Computed values

[transition-state theory on RPBE with PBEsol's prefactor] single Mo adatom at a close-packed step on Mo(110) with Ni in every other edge site (remark: the same calculation in r2SCAN+rVV10 missed its lab check on barriers; the adatom is metastable, as it's lower once it enters or rearranges the surface; the added element's arrangement is assumed; the prefactor is assumed, and may be tenfold off): hopping rate per path for step descent at 25 °C = 9.6e-11 s⁻¹, hopping rate per path for step descent at 100 °C = 3e-06 s⁻¹, hopping rate per path for step descent at 250 °C = 0.39 s⁻¹, hopping rate per path for step descent at 400 °C = 270 s⁻¹
[B3LYP-D4/C-PCM] first intermediate in the aqueous cleavage of the Si-N bond of SiH(NH2)2-NHSiH3 (a cluster model of hydrogen-rich nitride or polysilazane) by OH⁻, 3 further explicit waters, etchant at 1 mol/L, associative path; at this point: adduct: internuclear distance of the scissile Si–N bond to the leaving group = 1.779 Å, new-bond length d(Si–O) = 1.811 Å, ∠(new bond, bond to LG) = 92 degrees
[transition-state theory on HSE06-D3(BJ)//r2SCAN+rVV10] amorphous Al₂O₃ with 7.2×10¹⁴ OH/cm², reaction W(CO)6 → W(CO)5* + CO at a full inhibitor layer of aniline (bound by aniline + OH* → C6H6N* + H2O; 4.5 per nm²), lateral cell area 1.11 nm², under 10 Pa of gas (remark: not checked against measurements; from a constrained structure, not a true saddle; one patch of a glass that a learned potential made; the slab has a lower form; with estimated vibrations): log k (base 10, k in s⁻¹) for the surface reaction from the adsorbed state at 250 °C = -61.3
[DFT (r2SCAN)] Ga dangling bond back-bonded to three N atoms near the interface of Si₃N₄ on the polar faces of GaN, 0.6 Å into the GaN from interface 1, the Ga face, (0001), of GaN against Si3N4, total charge 0, reaction: Ga-H + H′2 → Ga-H′ + HH′ (remark: one path at one site in one model; the H2 is bound to the site; not checked against measurements): barrier for the forward reaction = 0.70 eV
[DFT-PBEsol] calcium rhodium arsenide (CaRh₆As₄) (space group P-6m2, #187), r2SCAN lattice parameters and atomic positions: ballistic-limit conductance per cross-sectional area, current crossing the (0001) plane = 0.402 ×10¹⁵ S/m², ballistic-limit conductance per cross-sectional area, current crossing the (10-10) plane = 0.386 ×10¹⁵ S/m², ballistic-limit conductance per cross-sectional area, current crossing the (11-20) plane = 0.396 ×10¹⁵ S/m², ballistic-limit conductance per cross-sectional area, current crossing the (10-11) plane = 0.391 ×10¹⁵ S/m²
[r2SCAN + a Boltzmann size-effect model] platinum silicide (Pt₂Si) (space group I4/mmm, #139), (001)-oriented single crystal, current direction [100], completely diffuse boundary scattering at the surfaces (remark: not checked against measurements; its bulk resistivity comes from a calculation that missed its lab check): resistivity of a 5 nm wide square wire at 295 K = 43.8 μΩ cm, resistivity of a 10 nm wide square wire at 295 K = 24.3 μΩ cm, resistivity of a 20 nm wide square wire at 295 K = 14.4 μΩ cm
[DFT (r2SCAN)] molybdenum silicide (MoSi₂) (space group I4/mmm, #139), C11b structure, uniaxial compression along [110], all other stress components relaxed: transverse strain ε_[001] under an applied compressive strain of 12% = 3.6 %, transverse strain ε_[001] under an applied compressive strain of 14% = 4.8 %
[scalar-relativistic LDA] isolated system of one neutral platinum atom and one neutral bismuth atom, lowest potential curve found, separated-atom asymptote set to zero (remark: not checked against measurements; lacks spin-orbit coupling, which matters here): interaction energy at a separation of 2 Å = -1.414 eV, interaction energy at a separation of 2.2 Å = -3.993 eV, interaction energy at a separation of 2.4 Å = -4.511 eV
[DD-r2SCAN] α-quartz SiO₂ (space group P3₂21, #154), interstitial carbon (Cᵢ), total magnetic moment 1 μB for q = -1 and 0 μB for q = -2 (remark: such values missed their lab check): lattice relaxation energy in charge state -1, starting from the relaxed structure of charge state -2 = 1.40 eV, Huang-Rhys parameter for charge state -1, from the relaxed geometry of charge state -2 = 25, effective mode energy in charge state -1, one-dimensional -1/-2 configuration coordinate = 48 meV, lattice relaxation energy in charge state -2, starting from the relaxed structure of charge state -1 = 1.44 eV, Huang-Rhys parameter for charge state -2, from the relaxed geometry of charge state -1 = 24, effective mode energy in charge state -2, one-dimensional -1/-2 configuration coordinate = 53 meV
[HSE06+D3(BJ)] Se vacancy with added 2 F near the interface of amorphous HfO2 on monolayer WSe2, 1.6 Å from interface 1, on the WSe₂ monolayer side (remark: one site in one model; shallow levels aren't counted): stable charge q (EF at the ML WSe₂ VBM) = 0.00 e, ground-state defect charge q with εF at the monolayer WSe₂ conduction-band minimum = -2 e
[ωB97M-V//ωB97X-D3(BJ)] gaseous Pt(MeCp), name: (methylcyclopentadienyl)platinum: ΔE for cation relaxation from the neutral equilibrium structure = -0.42 eV, anion relaxation energy, E(rearranged minimum) − E(neutral geometry) = -0.29 eV
[r2SCAN+rVV10//rev-vdW-DF2] the reaction Rh(C2H4)2(acac)* + O* → Rh(CH3C(O)CHC(CH2)O)(C2H4)2* + OH* on Rh(111), acac: acetylacetonate (remark: this method puts whole depositions too far uphill; the slab's lower magnetic state isn't used): ΔE of reaction with adsorbates at infinite separation = -0.13 eV